Calculated properties

Q: What does DFT-PBEsol give for Ba2Cl2F4I2PbSr in Pm, #6?
A: The VRH shear modulus G is 15.45 GPa, the Hill Young's modulus E_H is 39.83 GPa, the highest zone-center phonon frequency of the computed cell is 286.7 cm-1 and the formation energy referenced to the Pm phases of BaSrF2ClI and BaPbF2ClI is -6.575 meV atom⁻¹.